DFT results

a-InZnO (In:Zn = 1:1), O atom (bonded to 2 In and 2 Zn; 3.11 Å from the defect) at an O vacancy holding one H (charge +1; as H on metal; the missing O was bonded to 1 In and 2 Zn; nearest metals Zn at 1.7 Å, Zn at 1.9 Å, In at 2.2 Å, Zn at 3.3 Å and Zn at 3.5 Å); HSE06 on r2SCAN geometries (remark: such values missed their lab check; a learned potential made the glass); nuclear quadrupole coupling constant C_Q of ¹⁷O: 1.25 MHz
the reaction SiH3SiH* → SiH3* + SiH* on Co/Si-terminated CoSi2(110); RPBE//rev-vdW-DF2 (remark: the barrier may be far too high, as the path may not begin at the reactant's lowest pose); reaction barrier measured from the adsorbed reactant: 0.90 eV
initially bare Au(100), after adsorbing 8.9 F per nm², reaction 1/2 F2(g) → F(surface), 1.34 nm² cell; RPBE//r2SCAN+rVV10 (remark: r2SCAN+rVV10 missed its lab check; a rebuilt layer, which a real surface needn't reach); mean reaction energy between zero coverage and this coverage: -1.50 eV; ΔEr averaged over the coverage interval starting at 5.9 nm⁻² and ending at this coverage: -1.42 eV
bixbyite In2O3 (Ia-3), Ag on In's site, on the In site with 6 O neighbours at a mean 2.19 Å, net spin 0 μB at charge 0 and 1 μB at charge -1; DD-r2SCAN (remark: such barriers missed their lab check, and real ones can be far lower); classical barrier for electron capture at charge state 0 (configuration-coordinate diagram): 0.01 eV; Marcus barrier for electron capture in charge state 0: 0.01 eV
bare β-Mo2N(001), ordered monolayer of the carboxylic acid C19H38O2 (R-COOH → RCOO* + ½ H2, R = octadecyl), 3.69 molecules per nm², 2 per cell; rev-vdW-DF2 (remark: this kind of calculation missed its lab check; r2SCAN+rVV10's magnetism here may be an artefact; such tilts were far too large); tail tilt ⟨θ⟩ from the surface normal: 47.5 degrees
the aqueous conversion of [Ce(C5H7O2)(OH)(H2O)6]²⁺ (tricapped trigonal prismatic, singlet, ligand bound by 2 carbonyl O) to [Ce(C5H7O2)(OH)(H2O)5]²⁺ (dodecahedral, singlet, ligand bound by 2 carbonyl O), balanced by liquid water; ligand, in any protonation state: acetylacetonate; r2SCAN-D4/SMD//B3LYP-D4 with no outer waters (remark: not checked against measurements); standard Gibbs free energy change at 25 °C: -6.6 kJ/mol
cubic cobalt (Fm-3m), C-N interstitial pair, 108-site cell, pair separation 4.32 Å, no common host neighbours, C with 6 and N with 6 Co neighbours; DFT-r2SCAN; relaxation volume difference ΔΩ_rel (pair minus sum of isolated defects): 0.0 Å3; largest displacement among the host lattice atoms: 0.12 Å; q_Bader(C): -0.96 e; shortest carbon-cobalt distance: 1.86 Å; q_Bader(N): -1.21 e; shortest nitrogen-cobalt distance: 1.87 Å
ZnTe (F-43m), Ir on Zn's site; r2SCAN+rVV10 with HSE06 band edges; ZPL for capture of a valence-band hole (initial charge state -1): 1.35 eV; Franck–Condon shift for hole capture at charge -1: 0.30 eV; avg. phonon energy (h⁺ capture at q = -1): 14 meV; lower limit of the Huang-Rhys parameter for hole capture at q = -1: 22.3; classical barrier for nonradiative hole capture in charge state -1: 0.91 eV; emission bandwidth at 300 K for hole capture by a center of charge -1: 0.30 eV
wurtzite gallium nitride (P63mc), Mn–Li complex (Mn_{Ga}–Li_{Ga}), charge 0, Cs symmetry, local vibrational mode: the 3rd highest of 7, mostly of atoms other than the defect's Li, in a phonon gap; DFT-r2SCAN (remark: its lab check passed, but had no case like this); harmonic frequency ω: 493 cm^-1; harmonic frequency with ⁶Li replacing ⁷Li at the defect's Li site: 495 cm^-1
rutile tin dioxide (P42/mnm), W-for-Sn substitution, charge +1, spin 1/2, about D2h symmetry, nucleus: O with 3 Sn at 2.06 Å, 3.61 Å from the atom with the most spin, mean of 4 alike; r2SCAN on HSE06 geometries (remark: sensitive to the k-mesh; in a test radical the isotropic part was over 25% off the all-electron value); ¹⁷O isotropic hyperfine coupling constant: -1.28 MHz; ¹⁷O anisotropic hfi parameter (A∥ − a)/2: 0.23 MHz
supported Mn_2 cluster on 1L HfS2 (1T polytype), no reaction with the surface; r2SCAN+rVV10 (remark: this method missed its lab check); ΔE(upright or heaped − flat-lying): 0.70 eV
NH2/NH-terminated β-Si3N4(0001) with 6.0 NH2 nm⁻² and 6.0 NH nm⁻², O atom (in a molecule with no bond to the surface; bonded to H and C; accepting an H bond from N, donating an H bond to N) of intact adsorbed BuOH, adsorption density 0.67 nm⁻²; r2SCAN ΔSCF on r2SCAN+rVV10 geometries (remark: its lab check passed, but had no case like this); O 1s BE (vs. E_vac of the adsorbate-free surface, one-point calibration to experiment): 536.12 eV
clean Ru(0001), band of the rock of CH3 bonded to three Ru (4 modes per cell) at the reacting site before the step AlMe2* → AlMe* + Me* (earlier: AlMe3 monomer dissociates at its bond to Me), cell covering 1.0 square nanometres; r2SCAN+rVV10 (remark: such values missed their lab check in r2SCAN+rVV10; one Me had left the Al atom beforehand, which the equation doesn't show; other bonds also changed, which the equation doesn't show); harmonic wavenumber of the lowest mode in the band: 420 cm^-1; ν̃_harm of the band's highest-wavenumber component: 468 cm^-1
an O vacancy near the interface of Al2O3 on As-terminated GaAs(001), 4.0 Å into the amorphous Al2O3 from interface 1, the upper As-terminated (001) face of GaAs against Al2O3, at a site bonded to 3 Al; DFT-HSE06 (remark: one site in one model); total spin moment in charge state +2: 0.00 μ_B; R_min(Al-Al) across the vacancy (charge +2): 3.34 Å
Cl adatom on the Ni-terminated (100) facet of δ-Ni2Si, with lattice parameters b < a < c and 3.8 N(CH3)2 per nm² preadsorbed, 1.05 nm² of surface per periodic cell; r2SCAN+rVV10//rev-vdW-DF2 (remark: the same calculation in rev-vdW-DF2 missed its lab check on clean surfaces; may include the slab's own magnetism; the layer rearranges into a higher form than its reference, and a lower one may exist); chemisorption or physisorption energy (negative if bound): -3.52 eV; adsorption energy relative to that on the clean surface (positive = destabilized): 0.16 eV
wurtzite ZnO (P63mc), interstitial N, charge 0, spin 1/2, about Cs symmetry, nucleus: Zn with 4 O at 1.93 to 1.97 Å, 2.69 Å from the atom with the most spin, mean of 2 alike; DFT-HSE06; quadrupole coupling constant of ⁶⁷Zn: 26.1 MHz; η: 0.07; spin density integrated over the atom's Voronoi cell: 0.011 electrons; Ns↑ − Ns↓ in the atom's PAW sphere: 0.003 electrons; l = 1 component of the spin population in the atom's PAW sphere: 0.005 electrons; d-orbital spin population in the atom's PAW sphere: 0.007 electrons